DFT results

MgAu4Sn (F-43m) / PBEsol / density of states within about 0.4 eV of the Fermi level 0.392 states/eV per atom / highest zone-centre vibration of the computed cell 223.5 cm⁻¹
monoclinic Se1 Te2 Zr1 (P21/m) / rVV10 (remark: doubtful: this method may have relaxed the cell to another structure than the given one) / density of states within about 0.4 eV of the Fermi level 0.277 states/eV per atom / highest zone-centre vibration of the computed cell 219.0 cm⁻¹
monoclinic C2 N4 Nb1 Ta4 Zr1 (Cm) / r²SCAN+SOC / density of states within about 0.4 eV of the Fermi level 0.319 states/eV per atom
monoclinic Nb1 O7 Sc2 Si1 (Cm) / HLE17 (remark: doubtful: a missing or small moment may come from starting with too little spin, or none) / density of states within about 0.4 eV of the Fermi level 0.386 states/eV per atom
cubic Al1 Fe1 O2 Sc6 (Fm-3m) / PBEsol+SOC / density of states within about 0.4 eV of the Fermi level 0.906 states/eV per atom / largest spin moment on one atom 2.592 μB / largest orbital moment on one atom, in size 0.109 μB
tetragonal Ag2 Au4 La5 Y1 (I4mm) / WC / density of states within about 0.4 eV of the Fermi level 0.960 states/eV per atom
tetragonal Li1 Pd2 Sc1 (P4/mmm) / LDA / density of states within about 0.4 eV of the Fermi level 0.318 states/eV per atom
monoclinic Bi2 La1 Y1 (C2/m) / r²SCAN+SOC / density of states within about 0.4 eV of the Fermi level 0.172 states/eV per atom